DFT results

Q: What does RPA+ on r²SCAN's orbitals give for Li interstitial migration in bixbyite Sc2O3 (singly positive) (remark: this method missed its lab check)?
A: The migration barrier in all three dimensions is 0.54 eV.

Task: estimate the RPA+ on r²SCAN's orbitals result for v_O-mediated F_O diffusion in corundum Al2O3 (triply positive) (remark: The guest and the vacancy have formal charges of one sign, so they may repel, and be kept together only by the definition; this method missed its lab check).
Answer: migration barrier in all three dimensions 1.59 eV

Task: estimate the RPA+ on HSE06's orbitals result for C interstitial migration in zinc-blende AlAs (doubly negative).
Answer: migration barrier in all three dimensions 0.99 eV

Q: What does RPA+ on HSE06's orbitals give for O migration by the vacancy mechanism in Ga2O3 (β-phase, charge +2) (remark: not checked against measurements)?
A: The migration energy for a single jump over the second-shortest distance (2.65 Å) is 1.80 eV.

Q: What does DFT-r2SCAN give for W interstitial migration in hexagonal BN (#194) (doubly positive, unpaired electrons: 2)?
A: The Em in the (0 0 1) plane is 1.83 eV.

Q: What does DFT-HSE06 give for Zn interstitial migration in hexagonal La2O3 (doubly positive) (remark: The lowest form's or the saddle's largest moves, in the smaller cell and then in HSE06, add up to over 0.8 Å, so HSE06's value is less sure; this method missed its lab check)?
A: The Em in the (0 0 1) plane is 0.27 eV.

Task: estimate the DFT-r2SCAN result for N migration by the vacancy mechanism in SiC (4H, on Si's site, paired with a vacancy of Si, charge +1) (remark: In r2SCAN a form with the empty site further from the guest, or the host further rearranged, lies up to 0.9 eV below the lowest compact form; In r2SCAN the search met a form with two or more host atoms on other elements' sites, 7.3 eV under the path's top; The program warned of excitonic_instability at the lowest form or on the highest hop, so an electronic state may not be the lowest; At the highest saddle the closed shell isn't the lowest electronic state; this method missed its lab check).
Answer: Em in the (0 0 1) plane 6.52 eV

Task: estimate the DFT-HSE06 result for Ag interstitial migration in zinc-blende ZnTe (#216) (singly positive).
Answer: energy barrier for three-dimensional migration 0.26 eV

Task: estimate the DFT-r2SCAN result for Mo interstitial migration in monoclinic ZrO2 (#14) (doubly positive, unpaired electrons: 2) (remark: In HSE06 the form with 0 unpaired electrons is 0.13 eV lower, and its own barrier is 3.35 eV).
Answer: migration energy (Em) parallel to [1 0 1] 2.56 eV and upper limit of the migration energy for three-dimensional diffusion 2.75 eV

Task: estimate the RPA+ on HSE06's orbitals result for Al interstitial migration in rutile GeO2 (triply positive) (remark: this method missed its lab check).
Answer: energy barrier to migration along [0 0 1] 0.54 eV

Q: What does DFT-r2SCAN give for In interstitial migration in rhombohedral LaAlO3 (#167) (singly positive) (remark: r2SCAN's barrier changed by -0.31 eV from the smaller supercell to the larger, so it may not be converged in the cell's size)?
A: The Em in the (0 0 1) plane is 1.01 eV and the upper limit of the migration energy for three-dimensional diffusion is 1.04 eV.

Q: What does DFT-HSE06 give for S interstitial migration in wurtzite ZnO (#186) (doubly positive)?
A: The Em in the (0 0 1) plane is 1.14 eV.

Q: What does DFT-r2SCAN give for As interstitial migration in zinc-blende CdTe (singly negative) (remark: this method missed its lab check)?
A: The migration barrier in all three dimensions is 0.53 eV.

Task: estimate the DFT-r2SCAN result for He interstitial migration in monoclinic HfO2 (net charge 0) (remark: this method missed its lab check).
Answer: Em in the (1 0 0) plane 1.74 eV

Task: estimate the DFT-HSE06 result for Si interstitial migration in wurtzite GaN (doubly positive) (remark: In r2SCAN a form with the displaced host atom further from the guest, or the host further rearranged, lies up to 0.3 eV below the lowest compact form; this method missed its lab check).
Answer: Em in the (0 0 1) plane 1.25 eV

Q: What does CCSD(T) embedded in RPA+ give for v_O-mediated F_O diffusion in rutile TiO2 (triply positive) (remark: The guest and the vacancy have formal charges of one sign, so they may repel, and be kept together only by the definition; this method missed its lab check)?
A: The migration barrier in all three dimensions is 1.39 eV.

Task: estimate the DFT-HSE06 result for v_C-mediated Sb_C diffusion in diamond-cubic C (#227) (singly negative) (remark: r2SCAN's barrier changed by -0.91 eV from the smaller supercell to the larger, so it may not be converged in the cell's size).
Answer: energy barrier for three-dimensional migration 10.29 eV and peak energy of the highest guest-atom jump 10.29 eV

Q: What does RPA+ on r²SCAN's orbitals give for Br interstitial migration in ordered zinc-blende InGaAs2 (singly negative) (remark: not checked against measurements)?
A: The Em in the (0 0 1) plane is 1.00 eV.

Q: What does DFT-r2SCAN give for v_Zn-mediated Li_Zn diffusion in zinc-blende ZnSe (triply negative) (remark: The guest and the vacancy have formal charges of one sign, so they may repel, and be kept together only by the definition; this method missed its lab check)?
A: The migration barrier in all three dimensions is 1.19 eV.

Task: estimate the DFT-HSE06 result for V migration by the interstitial mechanism in GaP (F-43m) (zinc-blende, charge 0, unpaired electrons: 5).
Answer: energy barrier for three-dimensional migration 0.85 eV

Q: What does DFT-r2SCAN give for Co interstitial migration in rhombohedral YOF (#166) (singly positive, unpaired electrons: 2) (remark: In r2SCAN the search met a form with two or more host atoms on other elements' sites, 1.6 eV under the path's top)?
A: The Em in the (0 0 1) plane is 2.12 eV and the upper limit of the migration energy for three-dimensional diffusion is 2.92 eV.

Task: estimate the DFT-r2SCAN result for N migration by the interstitial mechanism in BAs (F-43m) (zinc-blende, charge -1).
Answer: energy barrier for three-dimensional migration 1.44 eV

Q: What does DFT-HSE06 give for Ni interstitial migration in bixbyite Y2O3 (#206) (net charge 0)?
A: The energy barrier for three-dimensional migration is 1.59 eV.

Task: estimate the DFT-r2SCAN result for F interstitial migration in bcc Nb (#229).
Answer: energy barrier for three-dimensional migration 0.56 eV